Simulation summary

* amorphous Ga-Zn mixed oxide with a molar Ga-to-Zn ratio of 1:2, O atom (bonded to 1 Ga and 2 Zn; 3.46 Å from the defect) at interstitial H (charge +1; as a hydroxyl; nearest metals Ga at 2.5 Å, Zn at 2.6 Å, Zn at 2.7 Å, Ga at 2.8 Å and Zn at 3.0 Å): LAK on r2SCAN geometries (remark: such values missed their lab check; a learned potential made the glass; includes a lasting rearrangement of the glass; the sign means little, as η is near 1) quadrupole coupling C_Q of ¹⁷O 4.75 MHz
* In<sub>2</sub>O<sub>3</sub> in the amorphous phase, O atom (bonded to 4 In; 3.64 Å from the defect) at interstitial H (charge -1; as a hydroxyl; nearest metals In at 2.4 Å, In at 2.5 Å, In at 2.7 Å, In at 2.9 Å and In at 2.9 Å): LAK on r2SCAN geometries (remark: such values missed their lab check; a learned potential made the glass; it may ionize in a larger cell; metals trap two of the electrons, and in HSE06 such forms are almost never as stable as charge +1; includes a lasting rearrangement of the glass) quadrupole coupling C_Q of ¹⁷O 1.35 MHz
* amorphous In-Zn oxide (In:Zn = 5:1), O atom (bonded to 3 In; to 4 In without the defect; 3.52 Å from the defect) at an O vacancy (charge +2; the missing O was bonded to 3 In; nearest metals In at 1.9 Å, In at 2.1 Å, In at 3.0 Å, In at 3.6 Å and In at 3.7 Å): LAK on r2SCAN geometries (remark: such values missed their lab check; a learned potential made the glass; includes a lasting rearrangement of the glass) quadrupole coupling C_Q of ¹⁷O 4.29 MHz
* underdense amorphous InGaZnO<sub>4</sub> of density 4.75 g/cm³, O atom (bonded to 2 In and 2 Zn; 3.89 Å from the defect) at an O vacancy (charge +2; the missing O was bonded to 2 Ga and 2 Zn; nearest metals Ga at 1.7 Å, Zn at 2.1 Å, Ga at 2.5 Å, Zn at 2.7 Å and Ga at 3.1 Å): r2SCAN (remark: such values missed their lab check; a learned potential made the glass; includes a lasting rearrangement of the glass) quadrupole coupling C_Q of ¹⁷O -2.59 MHz, field-gradient asymmetry η 0.58